DFT results

BeWN2 (beryllium tungsten nitride) in P63mc
functional: DFT (r2SCAN)
net spin moment: 0.00 μ_B/atom